1. K2RhTe3O12 (R-3m): DFT-r2SCAN V/N 14.2 Å3/atom
2. Pd4PtAu3 (I4/mmm): DFT-r2SCAN net spin moment 0.15 Bohr magnetons per atom